Simulation summary

According to r2SCAN+rVV10, HfCp(NMe2)3 adsorbed on chlorinated monoclinic HfO2(-111), with 2.3 terminal Cl and 6.9 bridging Cl per nm² (coverage 0.76 × 10¹⁴ cm⁻², molecular state) has a shortest nonbonded distance from adsorbate H to surface Cl of 2.72 Å, a largest change in Hf-C bond length on adsorption of -0.046 Å and a largest change in Hf-N bond length on adsorption of 0.025 Å.

At the r2SCAN+rVV10 level, HCl adsorption on Si(100)-2×1 with a single Cl on each atom of every dimer (coverage 0.85 × 10¹⁴ cm⁻², molecular state) shows a shortest nonbonded distance from adsorbate H to surface Cl of 2.85 Å and a largest change in Cl-H bond length on adsorption of 0.004 Å.

At the r2SCAN+rVV10 level, HCl adsorbed on Ge(111), with one Cl on each top Ge atom (coverage 0.80 per nm², intact) shows a shortest nonbonded distance from adsorbate H to surface Cl of 2.80 Å and a largest change in Cl-H bond length on adsorption of 0.004 Å.

According to r2SCAN+rVV10, SiH2(NEt2)2 adsorbed on Si0.5Ge0.5(100)-(2×1), with one Cl on each dimer atom (coverage 0.41 per nm², intact) (remark: one random arrangement of the alloy) has a shortest nonbonded distance from adsorbate H to surface Cl of 2.81 Å.